Calculated properties

AgInS2 in F-43m | GGA-PBE | magnetic moment per atom 0.00 μB per atom
chromatite (CaCrO4) | GGA-PBE | magnetic moment per atom 0.00 μB per atom